Calculated properties

| Compound | Space group | System | Functional | Remark | Result | expt. |
|---|---|---|---|---|---|---|
| TaMoSe4 | - | sheet | r²SCAN | - | work function φ 5.6 eV | - |
| YSc3InN5 | Cm | neutral N vacancy (next to 2 In and 4 Sc), 30-atom cell, from the pure elements | PET-OMat-S+D3(BJ) (machine-learned potential) | - | energy of formation 2.6 eV | - |
| Ti$_2$Ga(10-10) slab | P6$_3$/mmc, hexagonal | 7.8 Å thick film | GGA-PBEsol | - | mean distance to the closest neighbouring atom 2.572 Å; slab thickness between the outermost nuclei 6.458 Å; shortest interatomic distance 2.545 Å | - |
| ordered In$_{0.25}$Al$_{0.75}$As(010) slab | Cm, monoclinic | 8.2 Å thick film | LDA | - | theoretical direct band gap 1.434 eV | - |
| Ti$_3$NbCN$_3$(11-20) slab | R3m, rhombohedral | 7.6 Å thick film | revPBE | - | work function φ 2.9 eV | - |
| Cs$_3$OCl | Pnma, orthorhombic | - | GGA-PBE | - | ΔH$_f$ -1.4 eV per atom | - |
| Sr3Ca4La | Im-3m | - | GGA-PBE | - | theoretical band gap 0.0 eV | - |
| zinc-blende AlP | F-43m | neutral P vacancy, 32-atom cell, P-rich | LDA | doubtful: it includes the strain energy of another functional's geometry | energy of formation 4.7 eV | - |
| TiAl | P-6m2, hexagonal | neutral $\mathrm{Al_{Ti}}$ defect, periodic cell with 36 atoms | GGA-PBEsol | - | mean outward NN displacement Δr around the defect 0.043 Å; largest displacement of a host atom 0.054 Å | - |
| YbSi(001) slab | Cmcm, orthorhombic | 7.7 Å thick film | r²SCAN | - | mean distance to the closest neighbouring atom 2.719 Å; slab thickness between the outermost nuclei 6.204 Å; shortest interatomic distance 2.354 Å | - |
| RbAuS | Cmcm | (100) surface, 13.2 Å film | PBEsol+D3(BJ) | - | surface energy σ 0.5 J/m^2 | - |
| rock-salt PbSe(001) slab | - | 12.2 Å thick film | HSE06@PBE | - | conduction band minimum below the vacuum level 3.4 eV | PbSe (Fm-3m): electron affinity 4.2 eV |